Compound, Space group, Method, Result
C10F8, P21/c, revPBE0, theoretical smallest direct gap 4.753 eV
CdGe₃Se₂Te₂, R3m, DFT-PBEsol, theoretical smallest direct gap 0.628 eV
ScB₃N₄, Cm, hybrid DFT (HSE06), theoretical smallest direct gap 1.405 eV; hole mass (harmonic mean over directions) 0.869 m_e
CaBa₃Ge₂O₈, P-3m1, MS2, theoretical smallest direct gap 4.786 eV